DFT results

According to DD-PBE0, substitutional H on an O site (H_O) in amorphous InGaZnO4 quenched at 270 K/ps (mean over sites, EF = E_CBM, vs. ½O2 and ½H2) (remark: a learned potential made the glass; not checked against measurements; some of its traps are shallow in r2SCAN, and may ionise in a larger cell) has a formation energy (charge -1) of 3.95 eV.
According to HSE06, interstitial H near the interface of Si3N4 on Si(001) (4.3 Å into the amorphous Si3N4 from interface 2, bonded to 1 N at charge +1, bonded to 1 Si at charge -1, Fermi level at the VBM of Si, against H2 molecules) (remark: one site in one model; not checked against measurements) has a formation energy (charge +1) of -0.49 eV, a formation energy (charge 0) of 2.28 eV and a formation energy (charge -1) of 1.60 eV.
According to RPBE//rev-vdW-DF2, Al(CH3CH(CH3)O)(C2H5) adsorbed on Al-terminated Al3Ti(110) (remark: the same calculation in rev-vdW-DF2 missed its lab check) has a formation energy (against Al(s), CH4(g), H2O(g) and H2(g)) of 2.66 eV.
At the r2SCAN level, F_i in a-Ga-Zn-O (Ga:Zn = 2:1) (site of a twofold-coordinated fluoride anion at charge -1, F–Ga and F–Zn distances of 1.91 and 1.96 Å respectively, Fermi energy at the conduction band edge, with respect to ½F2) (remark: a learned potential made the glass; not checked against measurements; one site in one model) shows a formation energy (charge -1) of -3.22 eV.
According to DD-PBE0, chlorine incorporated in place of oxygen in an amorphous In-Zn-O network (In-to-Zn ratio of 1 to 3) (four-coordinate oxygen site, bonds before substitution 2.08, 2.11 and 2.35 Å to In and 2.15 Å to Zn, εF at the CBM, ½Cl2 and ½O2 as references) (remark: a learned potential made the glass; not checked against measurements; one site in one model) has a formation energy (charge +1) of 1.76 eV and a formation energy (charge -1) of 4.24 eV.
At the r2SCAN+rVV10//rev-vdW-DF2 level, AlH2(N(CH3)3) adsorbed on Pt(111) (remark: the same calculation in rev-vdW-DF2 missed its lab check; a pose with a barely broken bond is lower; some starts fell apart, so it may be short-lived) shows a formation energy (against Al(s), CH4(g), NH3(g) and H2(g)) of 2.57 eV.
According to optB88-vdW//rev-vdW-DF2, Si2 surface species on an WSi2(112) slab (tetragonal, Si-terminated) (remark: the same calculation in rev-vdW-DF2 missed its lab check; the surface itself rearranges) has a formation energy (against SiH4(g) and H2(g)) of -0.29 eV.
According to HSE06 (relaxed in HSE06), chlorine incorporated in place of oxygen in an amorphous Ga-Zn-O network (Ga-to-Zn ratio of 1 to 5) (O site with Ga–O = 1.82 Å and Zn–O = 1.94, 2.07, 2.11 Å before defect formation, EF = E_CBM, chemical potentials from ½Cl2 and ½O2) (remark: a learned potential made the glass; not checked against measurements; one site in one model) has a formation energy (charge +1) of 2.39 eV.
At the HISS level, nitrogen incorporated in place of oxygen in an amorphous In-Ga-O network (In-to-Ga ratio of 1 to 2) (former O site (originally 3 × Ga at 1.90/1.90/1.97 Å, 1 × In at 2.54 Å), EF at CB edge, vs. 1/2 N2 and 1/2 O2) (remark: a learned potential made the glass; not checked against measurements, and a related check on crystals missed; a single hole may be bound too weakly; one site in one model) shows a formation energy (charge 0) of 4.90 eV.
According to HSE06 (relaxed in HSE06), F on O's site in amorphous In-Ga-Zn oxide (In:Ga:Zn = 1:2:1) (at an O site originally bonded to Zn at 1.99 Å, In at 2.16 Å, Ga at 2.18 Å, In at 2.23 Å, Fermi level at the conduction band minimum, against ½F2 and ½O2) (remark: a learned potential made the glass; not checked against measurements; one site in one model) has a formation energy (charge +1) of -0.99 eV.
At the RPBE//rev-vdW-DF2 level, SiH2 adsorbed on Ru(10-11) (remark: the same calculation in rev-vdW-DF2 missed its lab check; some starts fell apart, so it may be short-lived) shows a formation energy (against SiH4(g) and H2(g)) of -1.68 eV.
According to HSE06, the H2O/2OH defect from one additional water molecule in amorphous In-Ga-Zn-O (cation composition 5:1:6) (at a site beside a void where it rests at charge 0 as two hydroxyls, with O bonded to Zn at 2.01 Å, Zn at 2.18 Å, In at 2.21 Å, and O bonded to Ga at 2.04 Å, In at 2.35 Å, Zn at 2.38 Å, Fermi level at the conduction band minimum, against water vapour) (remark: a learned potential made the glass; not checked against measurements, and a related check on crystals missed; without dispersion; one site in one model; includes a lasting rearrangement of the glass) has a formation energy (charge 0) of -0.72 eV.
At the RPBE//rev-vdW-DF2 level, SiHCl2 adsorbed on the Si-terminated (111) face of CoSi2 after preadsorption of 5.4 SiCl species per nm² (slab area 1.12 × 10⁻¹⁴ cm² per cell) (remark: the same calculation in rev-vdW-DF2 missed its lab check on clean surfaces) shows a formation energy (against HCl(g), SiH4(g) and H2(g)) of -0.98 eV and a change in adsorption energy from the clean surface (positive if weaker) of 0.75 eV.
According to rev-vdW-DF2, adsorbed Nb(CH3)2Cl2 on Si-terminated NbSi2(10-12) (remark: this method missed its lab check; the surface itself rearranges; some starts fell apart, so it may be short-lived) has a formation energy (against Nb(s), CH4(g), HCl(g) and H2(g)) of -1.90 eV.
At the RPBE//rev-vdW-DF2 level, Co(0001)-adsorbed BHN(C(CH3)(NCH3))(CH3) (remark: the same calculation in rev-vdW-DF2 missed its lab check) shows a formation energy (against BH3(g), NH3(g), CH4(g) and H2(g)) of 4.35 eV.
According to HSE06, chlorine incorporated in place of oxygen in an amorphous Ga-Zn-O network (Ga-to-Zn ratio of 1 to 2) (O site with Ga–O = 1.89 Å and Zn–O = 1.96, 2.01, 2.02 Å before defect formation, EF = E_CBM, chemical potentials from ½Cl2 and ½O2) (remark: a learned potential made the glass; not checked against measurements; one site in one model) has a formation energy (charge +1) of 1.74 eV.